formula; space group; system; method; remark; result
CoSi2; Fm-3m, #225; Zn interstitial defect (Zn_{i}); RPBE on r²SCAN geometries; "not checked against measurements; it pushes an atom of Co off its site"; Zn defect formation energy (reference: elemental bulk Zn) 1.60 eV
ScAl; Pm-3m; In on Sc's site; optB86b-vdW on r²SCAN geometries; not checked against measurements; defect formation energy of dissolved In, chemical potentials fixed by bulk In and bulk Sc 1.33 eV